DFT results

| crystal | space group | system | functional | work function φ [eV] |
|---|---|---|---|---|
| SrCa2Au | Pnma | (010) surface, 9.9 Å film | PBEsol | 2.67 |